Ta4MoFe [P-3m1] by DFT-r2SCAN → bulk modulus B_0 194 GPa
AlNi4Ge3 [R3] by DFT-r2SCAN → bulk modulus B_0 161 GPa
Re2TaHf [Fm-3m] by DFT-r2SCAN → bulk modulus B_0 258 GPa
Cr3B2 [P4/mbm] by DFT-r2SCAN → bulk modulus B_0 245 GPa
Au2SiF8 [P-1] by r²SCAN+rVV10 → bulk modulus B_0 37 GPa
SrFePO4F2 [P2_1/c] by r²SCAN+U → bulk modulus B_0 94 GPa
OsTi3B4 [Pmmm] by DFT-r2SCAN → bulk modulus B_0 267 GPa
ordered Mg2.5Zn0.5N2 [Pmmn] by DFT-r2SCAN → bulk modulus B_0 123 GPa